Computed values

Zn14I2O21 [P-31m] by r²SCAN → calculated band gap 0.0 eV
Rb(AsF3)(BF4) [P-1] by HSE06 → calculated band gap 7.2 eV